With r2SCAN, we obtain for H in an interstitial position (H_i) in AlRu (Pm-3m) (CsCl structure, 108-atom host supercell) a largest principal component of the elastic dipole tensor P of 4.7 eV.